Relaxed structures from a DFT study of Ga on As's site near the interface of HfO2 on GaAs(110)

They can include metastable forms and reference structures, such as a clean host or a free molecule. Learned potentials proposed many of the starting structures, and made any amorphous part.

A periodic cell (As47Ga49H4Hf39O78, charge -1, net moment 1 μB), relaxed in r2SCAN:
217
Lattice="11.3358 0 0 0 12.0234 0 -0.0142 0.5917 27.5038" pbc="T T T"
Ga 8.21 2.272 0.101
As 1.238 0.105 0.303
As 6.891 4.37 0.28
Ga 2.817 2.049 0.43
As 1.302 4.041 0.419
Ga 8.689 10.375 0.472
Ga 8.492 6.165 0.615
As 7.326 8.323 0.645
Ga 2.65 10.152 0.575
As 1.282 8.078 0.714
Ga 2.613 6.025 0.793
Ga 5.834 0.189 2.198
As 9.799 2.178 2.195
Ga 0.002 0.229 2.402
As 4.281 2.121 2.409
Ga 5.647 4.174 2.409
As 4.295 10.244 2.373
Ga 11.292 4.089 2.454
As 4.302 6.205 2.499
Ga 5.683 8.24 2.499
As 9.931 6.143 2.554
As 9.944 10.251 2.551
Ga 11.24 8.2 2.693
Ga 8.495 2.158 4.309
As 1.409 0.214 4.425
As 7.057 0.171 4.354
Ga 2.898 2.161 4.438
As 7.057 4.148 4.421
As 1.44 4.153 4.405
Ga 2.846 10.242 4.407
Ga 2.834 6.186 4.487
Ga 8.451 6.156 4.502
As 7.078 8.197 4.495
Ga 8.476 10.221 4.503
As 1.445 8.209 4.552
As 9.899 2.182 6.344
Ga 5.663 0.177 6.384
Ga 0.002 4.176 6.399
As 4.223 10.213 6.435
Ga 11.331 0.19 6.457
As 4.243 2.168 6.467
Ga 5.656 4.167 6.451
As 4.247 6.18 6.486
As 9.907 6.181 6.462
Ga 5.636 8.206 6.476
Ga 11.324 8.195 6.531
As 9.914 10.202 6.489
Ga 8.48 2.183 8.366
As 1.419 4.183 8.386
As 7.074 12.189 8.385
As 1.373 0.186 8.492
Ga 2.823 2.167 8.477
As 7.054 4.178 8.458
Ga 2.832 6.186 8.506
Ga 8.465 6.19 8.456
As 1.418 8.185 8.509
As 7.05 8.204 8.469
Ga 2.801 10.219 8.461
Ga 8.497 10.187 8.502
As 9.919 2.201 10.352
Ga 0.001 4.209 10.365
As 9.883 6.185 10.44
Ga 5.624 12.211 10.371
As 4.175 2.162 10.501
Ga 5.597 4.16 10.467
As 4.232 6.2 10.524
Ga 0.013 8.146 10.526
Ga 5.609 8.236 10.466
As 4.168 10.223 10.48
As 9.942 10.155 10.504
Ga 11.303 12.198 10.546
Ga 8.418 2.283 12.271
As 1.455 4.17 12.309
As 7.201 12.18 12.259
Ga 8.339 6.206 12.351
As 6.963 4.208 12.487
As 1.431 8.118 12.549
As 6.985 8.226 12.465
Ga 8.523 10.127 12.507
Ga 2.707 10.22 12.517
Ga 2.923 6.128 12.647
As 1.327 12.24 12.607
Ga 2.873 2.16 12.673
Ga 5.609 12.042 14.028
Ga 11.276 4.484 14.14
As 9.973 2.318 14.205
As 9.646 6.25 14.394
Ga 11.168 8.19 14.402
Ga 5.599 8.223 14.519
As 4.09 10.153 14.463
Ga 4.356 2.073 14.569
Ga 5.599 4.141 14.629
Ga 11.118 12.215 14.598
As 9.78 10.182 14.685
As 4.235 6.211 14.757
H 8.921 2.36 15.294
O 1.093 4.992 15.458
O 6.545 11.524 15.613
H 6.588 8.418 15.71
O 7.053 4.189 16.005
O 0.425 8.001 16.3
O 0.11 0.718 16.499
Hf 4.408 11.902 16.608
Hf 8.354 5.63 16.729
Hf 1.614 6.243 16.776
O 8.685 7.922 17.221
O 9.133 3.84 17.291
Hf 10.277 9.074 17.317
O 3.127 1.195 17.442
O 5.916 1.19 17.426
Hf 7.266 11.603 17.391
O 6.553 6.337 17.456
O 2.76 10.751 17.499
Hf 10.429 2.333 17.611
Hf 6.968 2.873 17.605
O 8.579 1.32 17.697
O 2.943 4.904 17.662
O 3.268 7.487 17.664
O 5.422 10.499 17.836
O 9.023 10.665 17.832
O 5.145 3.783 17.896
Hf 4.669 5.953 18.021
Hf 1.332 12.199 18.042
O 0.335 5.575 18.086
O 1.122 2.474 18.189
Hf 3.246 3.024 18.362
Hf 3.736 9.3 18.49
O 8.757 5.966 18.743
O 0.111 10.433 18.672
Hf 7.463 7.589 18.931
O 10.854 0.955 19.127
O 10.655 7.957 19.054
O 5.31 7.786 19.26
O 7.291 11.813 19.509
Hf 10.587 5.945 19.636
Hf 9.364 11.72 19.596
O 7.2 3.23 19.654
O 10.461 3.486 19.674
O 2.179 9.067 19.875
O 7.726 9.286 19.91
O 1.967 0.682 19.974
O 4.377 2.135 20.043
O 2.293 3.761 20.037
O 4.929 5.248 19.994
O 4.206 10.39 20.238
Hf 0.756 2.422 20.418
Hf 0.191 9.17 20.366
Hf 6.296 10.494 20.627
O 7.282 6.822 20.828
Hf 8.818 3.408 20.922
Hf 5.56 3.459 20.948
O 8.967 1.272 20.971
O 0.699 6.397 21.052
O 10.161 10.62 21.086
Hf 3.518 0.582 21.235
O 9.444 5.297 21.235
Hf 5.29 6.821 21.258
Hf 2.3 5.171 21.549
O 3.316 7.074 21.465
O 5.45 12.107 21.62
O 10.067 8.045 21.679
Hf 3.143 9.171 21.751
O 5.312 8.844 21.888
O 0.193 1.288 22.075
O 0.928 3.703 22.104
O 7.248 4.34 22.114
O 4.132 4.27 22.241
O 1.158 8.931 22.242
O 7.554 10.859 22.341
O 2.916 1.861 22.584
Hf 8.208 6.264 22.576
O 3.076 11.064 22.585
O 5.963 2.318 22.701
Hf 9.214 9.583 22.727
Hf 9.696 0.9 22.856
O 9.354 2.998 22.856
Hf 0.224 7.25 23.056
O 5.897 6.508 23.18
O 7.765 8.271 23.34
O 1.806 5.894 23.379
Hf 6.288 12.27 23.406
O 10.018 6.057 23.624
Hf 0.972 2.42 23.734
O 10.052 11.146 23.795
Hf 5.829 8.653 23.917
O 7.94 1.14 24.045
Hf 4.248 3.041 23.951
Hf 7.619 3.185 23.993
O 3.554 8.821 23.951
O 10.27 8.605 24.175
O 5.565 10.604 24.318
O 4.617 0.96 24.491
O 7.837 5.322 24.48
O 10.739 1.451 24.607
Hf 3.439 11.391 24.566
O 1.741 12.442 24.678
O 2.45 3.216 24.829
O 4.028 5.045 24.786
O 0.205 4.219 24.881
O 5.943 3.531 25.009
Hf 5.841 5.682 25.188
O 0.895 7.277 25.165
Hf 2.052 5.252 25.28
O 0.969 9.876 25.331
Hf 9.84 5.084 25.379
Hf 11.318 11.674 25.396
O 5.705 7.618 25.565
Hf 2.561 8.54 25.666
O 8.834 3.372 25.788
Hf 10.735 8.577 26.078
O 3.425 10.316 26.32
O 3.12 6.771 26.425
O 9.74 6.787 26.562
O 10.01 10.432 26.594
H 3.867 2.616 26.788
H 6.406 8.895 26.958
As 7.029 0.708 27.495

A periodic cell (As47Ga49H4Hf39O78), relaxed in r2SCAN:
217
Lattice="11.3358 0 0 0 12.0234 0 -0.0142 0.5917 27.5038" pbc="T T T"
Ga 8.211 2.264 0.109
As 1.231 0.101 0.306
As 6.892 4.361 0.287
Ga 2.806 2.047 0.433
As 1.286 4.039 0.416
Ga 8.684 10.37 0.471
Ga 8.486 6.164 0.614
As 7.319 8.32 0.649
Ga 2.646 10.15 0.578
As 1.28 8.075 0.717
Ga 2.605 6.017 0.796
Ga 5.823 0.188 2.199
As 9.791 2.175 2.203
Ga 11.326 0.226 2.404
As 4.269 2.12 2.412
Ga 5.636 4.172 2.41
As 4.287 10.243 2.38
Ga 11.279 4.089 2.456
As 4.293 6.203 2.502
Ga 5.673 8.239 2.5
As 9.92 6.143 2.558
As 9.934 10.248 2.554
Ga 11.23 8.199 2.693
Ga 8.48 2.159 4.311
As 1.397 0.215 4.429
As 7.043 0.173 4.36
Ga 2.883 2.163 4.437
As 1.428 4.155 4.407
As 7.044 4.15 4.425
Ga 2.833 10.244 4.409
Ga 2.821 6.188 4.486
Ga 8.436 6.159 4.5
As 7.064 8.199 4.5
Ga 8.461 10.223 4.503
As 1.433 8.211 4.555
As 9.886 2.184 6.347
Ga 5.644 0.179 6.386
Ga 5.637 4.173 6.448
Ga 11.32 4.18 6.394
As 4.206 10.216 6.442
Ga 11.315 0.193 6.455
As 4.227 2.172 6.47
As 4.229 6.185 6.49
As 9.893 6.186 6.463
Ga 5.62 8.21 6.477
Ga 11.308 8.2 6.527
As 9.899 10.206 6.492
Ga 8.464 2.187 8.362
As 1.394 4.192 8.388
As 7.059 12.194 8.391
As 1.353 0.19 8.499
Ga 2.793 2.176 8.464
As 7.042 4.184 8.453
Ga 2.807 6.196 8.502
Ga 8.45 6.199 8.451
As 1.39 8.196 8.517
As 7.037 8.212 8.47
Ga 2.781 10.223 8.461
Ga 8.483 10.194 8.501
As 9.893 2.204 10.359
Ga 5.585 4.178 10.449
Ga 11.307 4.216 10.361
As 9.86 6.196 10.443
Ga 5.6 12.21 10.363
As 4.169 2.172 10.48
As 4.218 6.21 10.515
Ga 5.599 8.242 10.461
Ga 11.321 8.161 10.533
As 4.152 10.224 10.484
As 9.909 10.177 10.523
Ga 11.286 12.209 10.549
Ga 8.407 2.298 12.284
As 1.432 4.194 12.303
As 7.144 12.209 12.288
Ga 8.334 6.229 12.361
As 6.952 4.223 12.475
As 1.416 8.122 12.548
As 6.964 8.238 12.472
Ga 8.496 10.141 12.533
Ga 2.69 10.221 12.509
Ga 2.822 2.18 12.6
Ga 2.918 6.139 12.629
As 1.314 12.244 12.619
Ga 11.269 4.487 14.149
Ga 5.589 11.929 14.08
As 9.96 2.327 14.207
Ga 4.514 2.139 14.343
As 9.645 6.256 14.4
Ga 11.167 8.192 14.408
Ga 5.595 8.214 14.53
As 4.031 10.108 14.499
Ga 5.648 4.24 14.643
Ga 11.096 12.221 14.604
As 9.772 10.185 14.694
As 4.207 6.224 14.76
H 8.913 2.376 15.298
O 1.102 4.968 15.462
H 6.575 8.415 15.725
O 6.518 11.435 15.655
O 7.072 4.205 15.992
O 0.435 7.991 16.297
O 0.111 0.723 16.487
Hf 4.457 11.825 16.648
Hf 8.371 5.646 16.746
Hf 1.616 6.222 16.787
O 3.154 1.244 17.237
O 8.699 7.915 17.23
O 9.125 3.837 17.302
Hf 10.297 9.063 17.33
O 5.943 1.188 17.391
Hf 7.318 11.616 17.41
O 6.561 6.33 17.461
O 2.813 10.766 17.549
Hf 10.446 2.348 17.628
Hf 6.989 2.88 17.601
O 8.599 1.32 17.682
O 2.953 4.878 17.661
O 3.268 7.463 17.68
O 9.057 10.662 17.842
O 5.152 3.769 17.854
O 5.446 10.498 17.898
Hf 4.679 5.934 18.031
Hf 1.351 12.203 18.01
O 0.325 5.552 18.08
O 1.149 2.46 18.169
Hf 3.262 2.996 18.354
Hf 3.751 9.262 18.533
O 0.15 10.429 18.667
O 8.768 5.967 18.756
Hf 7.467 7.583 18.948
O 10.884 0.944 19.118
O 10.683 7.951 19.054
O 5.318 7.782 19.266
O 7.32 11.805 19.504
O 7.214 3.221 19.645
Hf 10.602 5.945 19.647
Hf 9.401 11.71 19.614
O 10.48 3.465 19.665
O 2.03 0.702 19.914
O 2.2 9.045 19.889
O 7.751 9.281 19.912
O 4.407 2.119 20.015
O 2.313 3.748 20.034
O 4.962 5.231 19.982
O 4.218 10.371 20.266
Hf 0.782 2.409 20.42
Hf 0.216 9.159 20.376
Hf 6.314 10.482 20.627
O 7.292 6.816 20.837
Hf 8.834 3.399 20.924
O 8.992 1.261 20.965
Hf 5.578 3.438 20.952
O 0.718 6.389 21.05
O 10.193 10.611 21.093
Hf 3.541 0.564 21.232
O 9.464 5.284 21.235
Hf 5.302 6.791 21.279
O 3.332 7.058 21.466
Hf 2.31 5.157 21.552
O 5.473 12.105 21.608
O 10.087 8.035 21.676
Hf 3.164 9.156 21.779
O 5.333 8.82 21.895
O 0.219 1.268 22.065
O 0.937 3.69 22.099
O 7.267 4.328 22.111
O 4.157 4.272 22.233
O 1.175 8.918 22.249
O 7.568 10.846 22.334
O 2.938 1.858 22.564
Hf 8.223 6.251 22.587
O 3.089 11.061 22.588
O 5.978 2.308 22.698
Hf 9.23 9.568 22.732
Hf 9.716 0.887 22.858
O 9.37 2.984 22.851
Hf 0.237 7.239 23.066
O 5.918 6.492 23.191
O 7.783 8.257 23.345
O 1.82 5.88 23.38
Hf 6.303 12.26 23.405
O 10.032 6.044 23.628
Hf 0.986 2.409 23.734
O 10.062 11.134 23.797
Hf 4.266 3.035 23.948
Hf 5.848 8.642 23.925
O 7.956 1.127 24.041
Hf 7.64 3.174 24.002
O 3.567 8.811 23.956
O 10.285 8.594 24.175
O 5.577 10.596 24.314
O 4.631 0.955 24.486
O 7.854 5.309 24.486
O 10.752 1.441 24.6
Hf 3.451 11.388 24.574
O 1.753 12.438 24.678
O 2.466 3.206 24.82
O 4.043 5.035 24.79
O 0.22 4.204 24.878
O 5.959 3.517 25.007
Hf 5.856 5.668 25.203
O 0.905 7.266 25.168
Hf 2.066 5.242 25.284
O 0.977 9.868 25.334
Hf 9.859 5.073 25.39
Hf -0.008 11.664 25.401
O 5.716 7.606 25.57
Hf 2.568 8.533 25.674
O 8.848 3.361 25.794
Hf 10.74 8.569 26.084
O 3.431 10.311 26.324
O 3.126 6.762 26.43
O 9.742 6.784 26.565
O 10.013 10.423 26.594
H 3.86 2.616 26.794
H 6.395 8.895 26.965
As 7.023 0.704 27.497

A periodic cell (As47Ga49H4Hf39O78, charge +1, net moment 1 μB), relaxed in r2SCAN:
217
Lattice="11.3358 0 0 0 12.0234 0 -0.0142 0.5917 27.5038" pbc="T T T"
Ga 8.209 2.257 0.113
As 1.237 0.099 0.307
As 6.896 4.357 0.292
Ga 2.81 2.044 0.431
As 1.292 4.035 0.422
Ga 8.684 10.367 0.473
Ga 8.488 6.162 0.618
As 7.321 8.317 0.65
Ga 2.65 10.147 0.58
As 1.286 8.072 0.722
Ga 2.61 6.013 0.8
Ga 5.826 0.184 2.192
As 9.795 2.171 2.203
Ga 11.33 0.222 2.4
As 4.276 2.117 2.409
Ga 5.639 4.169 2.41
As 4.292 10.24 2.38
Ga 11.28 4.087 2.454
As 4.299 6.201 2.503
Ga 5.677 8.236 2.497
As 9.925 6.141 2.559
As 9.938 10.246 2.553
Ga 11.232 8.197 2.693
Ga 8.483 2.156 4.303
As 1.404 0.212 4.425
As 7.048 0.171 4.353
Ga 2.886 2.162 4.425
As 7.05 4.15 4.424
As 1.434 4.155 4.404
Ga 2.839 10.239 4.402
Ga 2.826 6.186 4.48
Ga 8.44 6.158 4.497
As 7.07 8.197 4.498
Ga 8.464 10.221 4.496
As 1.439 8.209 4.553
As 9.892 2.185 6.34
Ga 5.649 0.178 6.371
Ga 11.319 0.191 6.44
Ga 5.642 4.173 6.439
Ga 11.323 4.181 6.383
As 4.214 10.214 6.437
As 4.235 2.173 6.458
As 4.234 6.187 6.487
As 9.9 6.187 6.461
Ga 5.627 8.207 6.47
Ga 11.314 8.2 6.521
As 9.907 10.205 6.484
Ga 8.469 2.188 8.346
Ga 2.79 2.177 8.433
As 1.402 4.198 8.38
As 7.049 4.186 8.448
Ga 8.46 6.196 8.444
Ga 2.789 10.222 8.448
As 7.07 12.193 8.374
As 1.361 0.19 8.487
Ga 2.814 6.201 8.492
As 1.394 8.201 8.515
As 7.047 8.212 8.468
Ga 8.491 10.194 8.486
As 9.904 2.21 10.344
Ga 11.322 4.214 10.35
Ga 5.612 12.212 10.337
As 4.181 2.176 10.449
Ga 5.59 4.19 10.433
As 9.872 6.2 10.444
As 4.225 6.221 10.506
Ga 5.61 8.245 10.452
Ga 11.329 8.163 10.53
As 4.16 10.23 10.476
As 9.91 10.184 10.515
Ga 11.288 12.211 10.523
Ga 8.442 2.321 12.278
As 1.45 4.2 12.305
As 7.168 12.231 12.259
Ga 8.356 6.24 12.366
Ga 2.787 2.134 12.509
As 6.967 4.233 12.455
As 6.972 8.251 12.468
Ga 8.519 10.14 12.536
Ga 2.682 10.216 12.479
Ga 2.939 6.146 12.618
As 1.413 8.12 12.554
As 1.288 12.227 12.615
Ga 5.623 11.875 14.025
Ga 4.51 2.197 14.24
As 9.975 2.345 14.209
Ga 11.288 4.498 14.154
As 9.653 6.258 14.408
Ga 11.167 8.195 14.422
Ga 5.616 8.229 14.525
As 4.008 10.144 14.488
Ga 5.709 4.275 14.634
Ga 11.085 12.231 14.626
As 9.766 10.193 14.697
As 4.214 6.234 14.752
H 8.927 2.417 15.296
O 1.138 5.001 15.441
H 6.561 8.473 15.739
O 6.477 11.499 15.651
O 7.083 4.207 15.987
O 0.431 8.004 16.303
O 0.106 0.722 16.493
Hf 4.452 11.818 16.691
Hf 8.377 5.656 16.767
Hf 1.602 6.225 16.812
O 3.143 1.238 17.248
O 8.697 7.907 17.234
O 9.112 3.839 17.321
O 5.919 1.194 17.407
Hf 10.295 9.059 17.351
Hf 7.332 11.635 17.41
O 6.557 6.329 17.456
Hf 10.439 2.354 17.65
Hf 6.979 2.885 17.61
O 2.814 10.759 17.561
O 8.578 1.328 17.651
O 2.938 4.883 17.679
O 3.26 7.46 17.674
O 5.138 3.774 17.835
O 9.058 10.668 17.839
O 5.444 10.495 17.901
Hf 4.676 5.929 18.04
Hf 1.339 12.196 18.024
O 0.279 5.534 18.057
O 1.14 2.455 18.177
Hf 3.252 2.994 18.365
Hf 3.743 9.246 18.552
O 0.146 10.42 18.679
O 8.755 5.97 18.773
Hf 7.455 7.585 18.961
O 10.865 0.933 19.12
O 10.681 7.94 19.059
O 5.309 7.777 19.266
O 7.315 11.804 19.49
O 7.205 3.213 19.647
Hf 9.395 11.692 19.637
O 10.472 3.455 19.672
Hf 10.593 5.933 19.656
O 2.019 0.697 19.922
O 2.197 9.033 19.897
O 7.755 9.289 19.904
O 4.396 2.122 20.011
O 2.301 3.746 20.04
O 4.971 5.225 19.979
O 4.216 10.363 20.273
Hf 0.776 2.404 20.437
Hf 0.215 9.142 20.393
Hf 6.309 10.479 20.632
O 7.286 6.824 20.847
Hf 8.824 3.392 20.935
O 8.985 1.249 20.973
Hf 5.572 3.431 20.962
O 0.715 6.39 21.045
O 10.197 10.598 21.106
Hf 3.535 0.562 21.239
O 9.457 5.277 21.24
Hf 5.296 6.776 21.297
O 3.328 7.052 21.469
Hf 2.301 5.155 21.56
O 5.472 12.108 21.602
O 10.083 8.028 21.687
Hf 3.165 9.151 21.792
O 5.334 8.811 21.896
O 0.212 1.264 22.076
O 0.925 3.688 22.106
O 7.259 4.327 22.113
O 4.156 4.28 22.233
O 1.175 8.911 22.259
O 7.566 10.843 22.331
O 2.933 1.862 22.562
Hf 8.218 6.249 22.596
O 3.087 11.06 22.593
O 5.97 2.306 22.702
Hf 9.227 9.562 22.745
Hf 9.708 0.883 22.872
O 9.361 2.979 22.858
Hf 0.233 7.235 23.08
O 5.916 6.487 23.202
O 1.811 5.876 23.386
O 7.78 8.254 23.355
Hf 6.295 12.259 23.406
O 10.027 6.037 23.633
Hf 0.977 2.409 23.747
O 10.055 11.13 23.807
Hf 5.845 8.64 23.933
O 7.946 1.123 24.047
Hf 4.261 3.036 23.953
Hf 7.635 3.172 24.015
O 3.566 8.803 23.957
O 10.285 8.589 24.185
O 5.572 10.595 24.312
O 4.625 0.955 24.487
O 7.849 5.307 24.493
O 10.744 1.438 24.61
Hf 3.445 11.39 24.581
O 1.748 12.44 24.68
O 2.462 3.204 24.826
O 4.039 5.034 24.791
O 0.215 4.201 24.887
O 5.952 3.515 25.014
Hf 5.85 5.667 25.215
O 0.906 7.263 25.175
Hf 2.063 5.24 25.292
O 0.98 9.866 25.339
Hf 9.854 5.069 25.398
Hf -0.009 11.659 25.409
O 5.71 7.605 25.577
Hf 2.571 8.53 25.68
O 8.844 3.357 25.798
Hf 10.743 8.566 26.096
O 3.434 10.309 26.327
O 3.128 6.758 26.435
O 9.744 6.78 26.572
O 10.016 10.42 26.603
H 3.865 2.615 26.794
H 6.396 8.892 26.967
As 7.023 0.699 27.494

A periodic cell (As47Ga49H4Hf39O78, charge +2), relaxed in r2SCAN:
217
Lattice="11.3358 0 0 0 12.0234 0 -0.0142 0.5917 27.5038" pbc="T T T"
As 7.03 0.112 -0.002
Ga 8.2 2.262 0.117
As 1.233 0.104 0.311
As 6.89 4.362 0.292
Ga 2.807 2.049 0.434
As 1.289 4.039 0.422
Ga 8.679 10.374 0.477
Ga 8.483 6.167 0.618
Ga 2.646 10.153 0.584
As 1.283 8.077 0.721
As 7.32 8.323 0.65
Ga 2.605 6.019 0.801
Ga 5.822 0.188 2.2
As 9.792 2.174 2.205
Ga 11.326 0.227 2.402
As 4.274 2.12 2.414
Ga 5.635 4.173 2.409
As 4.292 10.243 2.38
Ga 11.278 4.088 2.453
As 4.298 6.204 2.501
Ga 5.676 8.239 2.494
As 9.926 6.143 2.556
As 9.937 10.251 2.555
Ga 11.229 8.201 2.69
Ga 8.481 2.157 4.304
As 1.406 0.213 4.425
As 7.049 0.171 4.363
Ga 2.885 2.161 4.428
As 7.052 4.15 4.421
As 1.436 4.154 4.403
Ga 2.839 10.241 4.396
Ga 2.826 6.187 4.473
Ga 8.442 6.157 4.489
As 1.442 8.21 4.548
As 7.074 8.197 4.493
Ga 8.464 10.222 4.495
As 9.893 2.18 6.343
Ga 5.655 0.169 6.381
Ga 11.32 0.19 6.434
Ga 5.649 4.177 6.434
Ga 11.325 4.174 6.376
As 4.219 10.209 6.431
As 4.25 2.17 6.459
As 4.242 6.184 6.478
As 9.907 6.181 6.451
Ga 5.633 8.206 6.46
Ga 11.317 8.196 6.509
As 9.914 10.203 6.483
Ga 8.475 2.175 8.347
Ga 2.796 2.17 8.418
As 1.408 4.188 8.381
As 7.062 4.177 8.442
Ga 8.467 6.192 8.424
Ga 2.796 10.211 8.43
As 7.077 12.182 8.395
Ga 2.817 6.196 8.47
As 1.401 8.191 8.503
As 7.062 8.207 8.454
Ga 8.507 10.189 8.482
As 1.372 12.204 8.487
Ga 11.292 4.206 10.322
As 4.266 2.168 10.437
As 9.9 2.18 10.36
Ga 5.629 4.233 10.437
As 9.869 6.19 10.428
Ga 5.641 8.233 10.438
Ga 5.648 12.15 10.376
As 4.235 6.223 10.485
Ga 0.005 8.14 10.51
As 4.172 10.201 10.459
As 9.929 10.156 10.521
Ga 11.294 12.188 10.51
Ga 2.51 2.134 12.072
Ga 8.438 2.294 12.295
As 1.425 4.251 12.308
As 7.165 12.193 12.329
Ga 8.378 6.239 12.358
As 7.001 4.228 12.454
As 1.414 8.087 12.536
As 6.991 8.233 12.458
Ga 2.72 10.149 12.453
Ga 8.54 10.127 12.536
Ga 2.982 6.16 12.597
As 1.318 12.171 12.669
Ga 5.624 11.647 14.068
As 9.98 2.346 14.213
Ga 11.271 4.498 14.187
As 9.67 6.28 14.399
Ga 11.205 8.193 14.431
Ga 5.631 8.122 14.509
As 3.974 9.974 14.495
Ga 5.752 4.293 14.599
As 4.206 6.156 14.744
As 9.805 10.183 14.687
Ga 11.074 12.243 14.676
Ga 5.126 1.953 15.022
H 8.952 2.423 15.32
O 1.144 4.993 15.448
H 6.583 8.339 15.716
O 6.458 11.208 15.7
O 7.13 4.307 15.966
O 0.426 8.002 16.319
O 0.108 0.735 16.51
Hf 4.389 11.682 16.642
Hf 8.4 5.741 16.774
Hf 1.59 6.212 16.836
O 5.991 1.34 16.96
O 8.691 7.941 17.233
O 3.196 1.183 17.28
O 9.112 3.887 17.334
Hf 10.294 9.092 17.35
Hf 7.32 11.698 17.392
O 6.56 6.351 17.478
O 2.752 10.693 17.53
Hf 7.046 2.988 17.584
O 8.571 1.392 17.662
Hf 10.448 2.396 17.689
O 2.939 4.871 17.683
O 3.247 7.441 17.681
O 5.152 3.777 17.824
O 9.039 10.73 17.792
Hf 4.678 5.924 18.044
O 5.403 10.576 17.993
Hf 1.325 12.183 18.039
O 0.257 5.518 18.064
O 1.159 2.444 18.178
Hf 3.253 2.982 18.376
Hf 3.695 9.223 18.588
O 0.118 10.431 18.678
O 8.752 6.014 18.784
Hf 7.444 7.622 18.975
O 10.853 0.935 19.123
O 10.677 7.957 19.054
O 5.3 7.817 19.267
O 7.268 11.864 19.447
O 7.207 3.237 19.641
Hf 9.359 11.71 19.639
O 10.474 3.45 19.673
Hf 10.586 5.96 19.668
O 2.008 0.689 19.928
O 2.163 9.021 19.905
O 7.759 9.355 19.866
O 4.406 2.118 19.993
O 2.308 3.742 20.048
O 4.981 5.244 19.973
O 4.159 10.369 20.297
Hf 0.186 9.154 20.409
Hf 0.78 2.404 20.457
Hf 6.265 10.499 20.59
Hf 8.818 3.405 20.943
O 7.28 6.867 20.853
O 8.968 1.256 20.97
Hf 5.571 3.438 20.959
O 0.709 6.405 21.049
O 10.176 10.618 21.105
Hf 3.522 0.561 21.246
O 9.448 5.289 21.235
Hf 5.286 6.79 21.305
O 3.319 7.063 21.466
Hf 2.291 5.165 21.566
O 5.463 12.117 21.578
O 10.069 8.044 21.683
Hf 3.146 9.159 21.819
O 5.325 8.828 21.892
O 0.203 1.272 22.083
O 0.913 3.699 22.107
O 7.253 4.34 22.109
O 4.155 4.296 22.22
O 1.155 8.926 22.268
O 7.547 10.851 22.299
O 2.919 1.878 22.548
Hf 8.207 6.262 22.603
O 3.078 11.075 22.612
O 5.963 2.314 22.688
Hf 9.208 9.577 22.747
Hf 9.698 0.887 22.875
O 9.352 2.987 22.859
Hf 0.222 7.245 23.09
O 5.911 6.498 23.201
O 1.802 5.885 23.387
O 7.771 8.265 23.36
Hf 6.288 12.263 23.388
O 10.016 6.045 23.631
Hf 0.962 2.422 23.759
O 10.036 11.137 23.811
Hf 4.253 3.051 23.944
Hf 5.835 8.654 23.933
O 7.933 1.128 24.041
Hf 7.628 3.178 24.022
O 3.558 8.799 23.955
O 10.273 8.597 24.186
O 5.562 10.61 24.307
O 4.621 0.974 24.474
O 7.839 5.316 24.495
O 10.729 1.444 24.613
Hf 3.437 11.416 24.595
O 1.738 12.462 24.687
O 2.457 3.215 24.823
O 4.031 5.046 24.783
O 0.206 4.208 24.887
O 5.941 3.524 25.007
Hf 5.841 5.677 25.22
O 0.898 7.273 25.175
Hf 2.058 5.25 25.295
O 0.973 9.878 25.338
Hf 9.843 5.077 25.399
Hf 11.317 11.667 25.416
O 5.702 7.616 25.575
Hf 2.565 8.54 25.685
O 8.833 3.362 25.796
Hf 10.734 8.574 26.096
O 3.431 10.318 26.328
O 3.122 6.765 26.433
O 9.738 6.786 26.571
O 10.011 10.429 26.606
H 3.862 2.62 26.799
H 6.394 8.898 26.968
